First-principles data

Q: What does rev-vdW-DF2 give for the reaction Rh(hfac)(CO)2(g) + Zn(C2H5)2(g) → Rh(s) + Zn(C2H5)(hfac)(g) + 1/2 C2H4(g) + 1/2 C2H6(g) + 2 CO(g) (hfac: hexafluoroacetylacetonate) (remark: this method missed its lab check, putting depositions too far uphill)?
A: The electronic contribution to the reaction energy is 0.47 eV, the reaction free energy at 200 °C with each gas at 1 bar is -1.01 eV, the reaction free energy at 300 °C with each gas at 1 bar is -1.30 eV and the reaction free energy at 400 °C with each gas at 1 bar is -1.58 eV.

Task: estimate the optB88-vdW//rev-vdW-DF2 result for the reaction Ir(MeCp)(chd)(g) + 12 NH3(g) → Ir(s) + 12 HCN(g) + 39/2 H2(g) (chd: 1,3-cyclohexadiene) (remark: this method missed its lab check, putting depositions too far uphill).
Answer: electronic contribution to the reaction energy 23.58 eV, reaction free energy at 200 °C with each gas at 1 bar 7.11 eV, reaction free energy at 300 °C with each gas at 1 bar 4.62 eV and reaction free energy at 400 °C with each gas at 1 bar 2.08 eV

Task: estimate the rev-vdW-DF2 result for the reaction MoH2Cp2(g) + 10 H2O(g) → Mo(s) + 10 CO(g) + 16 H2(g) (remark: this method missed its lab check, putting depositions too far uphill).
Answer: electronic contribution to the reaction energy 15.73 eV, reaction free energy at 200 °C with each gas at 1 bar 2.98 eV, reaction free energy at 300 °C with each gas at 1 bar 1.00 eV and reaction free energy at 400 °C with each gas at 1 bar -1.01 eV

Q: What does optB88-vdW//rev-vdW-DF2 give for the reaction 3 Rh(CH2CHCH2)(CO)2(g) + 4 SiH3N(CH3)2(g) → Rh3Si4(s) + 3 CH3CHCH2(g) + 4 HN(CH3)2(g) + 6 CO(g) + 5/2 H2(g) (remark: this method missed its lab check, putting depositions too far uphill)?
A: The electronic contribution to the reaction energy is -1.95 eV, the reaction free energy at 200 °C with each gas at 1 bar is -7.02 eV, the reaction free energy at 300 °C with each gas at 1 bar is -8.08 eV and the reaction free energy at 400 °C with each gas at 1 bar is -9.13 eV.

Task: estimate the r2SCAN+rVV10//rev-vdW-DF2 result for the reaction Ru(cod)(CO)3(g) + 19/2 O2(g) → Ru(s) + 11 CO2(g) + 6 H2(g) (cod: 1,5-cyclooctadiene) (remark: this method missed its lab check, putting depositions too far uphill).
Answer: electronic contribution to the reaction energy -37.28 eV, reaction free energy at 200 °C with each gas at 1 bar -41.72 eV, reaction free energy at 300 °C with each gas at 1 bar -42.46 eV and reaction free energy at 400 °C with each gas at 1 bar -43.22 eV

Q: What does r2SCAN+rVV10//rev-vdW-DF2 give for the reaction Nb(CH3)3Cl2(g) + 7 SiH4(g) → NbSi2(s) + 3 SiH3CH3(g) + 2 SiH3Cl(g) + 13/2 H2(g) (remark: this method missed its lab check, putting depositions too far uphill)?
A: The electronic contribution to the reaction energy is -3.98 eV, the reaction free energy at 200 °C with each gas at 1 bar is -5.76 eV, the reaction free energy at 300 °C with each gas at 1 bar is -6.11 eV and the reaction free energy at 400 °C with each gas at 1 bar is -6.47 eV.

Q: What does RPBE//rev-vdW-DF2 give for the reaction 3 Ir(CH2CHCH2)(CO)3(g) + 15 SiH2I2(g) → Ir3Si5(s) + 10 SiHI3(g) + 3 CH3CHCH2(g) + 9 CO(g) + 17/2 H2(g) (remark: this method missed its lab check, putting depositions too far uphill)?
A: The electronic contribution to the reaction energy is -0.69 eV, the reaction free energy at 200 °C with each gas at 1 bar is -8.16 eV, the reaction free energy at 300 °C with each gas at 1 bar is -9.60 eV and the reaction free energy at 400 °C with each gas at 1 bar is -11.05 eV.

Task: estimate the RPBE//rev-vdW-DF2 result for the reaction Ti(N(CH3)2)3Cp(g) + 3 AlH3(N(CH3)3)(g) → Al3Ti(s) + 3 N(CH3)3(g) + 3 CH3NCH2(g) + 3/2 C2H4(g) + 3/2 H2(g) + 2 CH4(g) (remark: this method missed its lab check, putting depositions too far uphill).
Answer: electronic contribution to the reaction energy -0.41 eV, reaction free energy at 200 °C with each gas at 1 bar -5.22 eV, reaction free energy at 300 °C with each gas at 1 bar -6.21 eV and reaction free energy at 400 °C with each gas at 1 bar -7.19 eV